amorphous-phase InGaZnO4, O atom (bonded to 1 In and 3 Zn; to 2 In and 1 Zn without the defect; 3.42 Å from the defect) at interstitial H (charge -1; as a hydroxyl; nearest metals Ga at 2.5 Å, Zn at 2.7 Å, In at 3.0 Å, In at 3.2 Å and Zn at 3.6 Å); r²SCAN (remark: such values missed their lab check; a learned potential made the glass; metals trap two of the electrons, and in HSE06 such forms are almost never as stable as charge +1; includes a lasting rearrangement of the glass); ¹⁷O quadrupolar coupling constant C_Q -1.87 MHz; asymmetry parameter of the nuclear quadrupole interaction 0.72